Computed values

Within the RPA on formation and cohesion (on r2SCAN's orbitals), Ca4Se3 (R-3m) is found to have a formation energy E_f at the RPA level of -1.91 eV atom⁻¹ and an E_coh (RPA) of 3.81 eV atom⁻¹.